DFT results

r2SCAN+rVV10 run on Rb2Hg3I8 in Cm finished: principal EFG component Vzz at the Rb site = 2.53 ×10²¹ V/m², asymmetry parameter η of the Rb EFG tensor = 0.44, magnitude of CQ(Rb) = 8.18 MHz, highest NQR transition frequency for Rb = 4.22 MHz
r²SCAN run on LaNiSi2 in Cmmm finished: average volume of lanthanum atoms by Bader partitioning = 20.7 Å^3, average volume of nickel atoms by Bader partitioning = 13.9 Å^3, average volume of silicon atoms by Bader partitioning = 18.9 Å^3
r²SCAN run on MoZn in P2₁/m finished: Im ε_inter at ħω = 0.5 eV = 51, Im ε_inter at ħω = 0.75 eV = 46, Im ε_inter at ħω = 1 eV = 35, Im ε_inter at ħω = 1.25 eV = 29, Im ε_inter at ħω = 1.5 eV = 27, Im ε_inter at ħω = 2 eV = 28
r²SCAN run on Ti₃RhC in Cmcm finished: elastic shear modulus = 61.8 GPa, Young modulus = 167 GPa, Poisson coefficient = 0.35, ρ = 6.23 g cm⁻³, hydrostatic bulk modulus = 185 GPa, universal anisotropy = 1.0